Calculated properties

Q: What does r2SCAN+rVV10 give for Ru/Cu(100) (single adatom, 3% biaxial compression)?
A: The energy change on exchange with a surface atom is -0.716 eV.